DFT results

| compound | system | functional | remark | H–O separation at the saddle point for the bond that forms [Å] | S–C separation at the saddle point for the bond that breaks [Å] | C–H separation at the saddle point for the bond that breaks [Å] | lower bound on the imaginary frequency along the reaction coordinate at the transition state [1/cm] |
|---|---|---|---|---|---|---|---|
| a-HfO2 (6.7 OH/nm²) | reaction C2H5S2* → C2H4S + S* + H* at a full inhibitor layer of 1,2-ethanedithiol (bound by ethanedithiol + OH* → C2H5S2* + H2O; 3.3 per nm²), slab cell with a surface area of 1.19 nm² | r²SCAN+rVV10 | one patch of a glass that a learned potential made | 1.09 | 2.26 | 1.62 | 541 |